We ran MACE-MPA-0 (machine-learned potential) on GaYN2 (P3m1) and found that its average volume per atom is 15.3 Å3/atom.
We ran GFN1-xTB (tight binding) on SnSi3C2Ge2 (Cmm2) and found that its average volume per atom is 16.3 Å3/atom.
When Na₂CaSnO₄ (C2/m) (+0.8% biaxial strain parallel to (010)) is calculated with LDA, the average volume per atom is 12.4 Å3/atom.
When Co$_3$RuSi$_8$ (No. 65) (P = 10 GPa) is calculated with PET-OMat-S (machine-learned potential), the average volume per atom is 12.8 Å3/atom.
When HfSrSb$_2$Te$_2$ (No. 99) is calculated with r²SCAN, the average volume per atom is 28.6 Å3/atom.
We ran PBE+D3(BJ) on TaInSe$_4$ (No. 187) (P = 0.5 GPa) and found that its average volume per atom is 22.4 Å3/atom.
When Mo$_3$V$_3$C$_4$ (No. 38) is calculated with PBE, the average volume per atom is 10.2 Å3/atom.
We ran CHGNet 0.3.0 (machine-learned potential) on TiZrHfSiO$_8$ (No. 119) (ε$_{biax}$ = +0.8% in the (001) plane) and found that its average volume per atom is 11.9 Å3/atom.